Computed values

compound & space group & functional & S_undoped(900 K) [uV/K] \\
\hline
BaAg2ZrS4 & I222, orthorhombic & HSE06 + spin-orbit coupling & 387 \\